TaTe$_4$(100) [P4/mcc] on top of SrSiO$_3$(10-1) [C2/c]
functional: r2SCAN+rVV10
shortest interatomic distance across the interface: 2.37 angstrom
interface dipole Δ: 0.51 eV

cubic YSb(100)/hexagonal BaNiO3(11-20)
functional: r2SCAN+rVV10
shortest interatomic distance across the interface: 2.11 angstrom
interface dipole Δ: -0.33 eV